First-principles data

## FeTlO3 (R-3, #148), +2.25% shear strain between [1-100] and [11-20]
r2SCAN results
remark: doubtful: two programs disagree under PBEsol
Im(ñ) at 193 nm: 1.602

## FeI4 (I-42m, #121)
r2SCAN+D3(BJ) results
volumetric mass density: 4.902 g/cm3
average nearest-neighbor distance: 2.505 Å
length of lattice vector a: 5.777 Å
lattice parameter c: 11.44 Å
average first-shell bond length around the I site: 2.505 Å

## La6In2AlGe (F222, #22)
HSE12 results
theoretical bandgap energy: 0.00 eV

## WNiP (P-62m, #189), -3.6% uniaxial strain along [0001]
AM05 results
average DOS within approximately ±0.2 eV of the Fermi level: 0.693 states/eV per atom

## NbW (P4/nmm)
r2SCAN results
average DOS within approximately ±0.4 eV of the Fermi level: 0.663 states/eV per atom

## Ge2AsP (Amm2)
PET-MAD-S 1.6 (machine-learned potential) results
heat of formation: 0.10 eV per atom

## Zr3AlS (Cmcm, #63)
HSEsol results
V/N: 19.5 Å³ per atom

## Cu2MgSiSSe3 (Cm, #8), on the lattice of Cu2MnSiSSe3
r2SCAN results
optical transition energy (median): 5.648 eV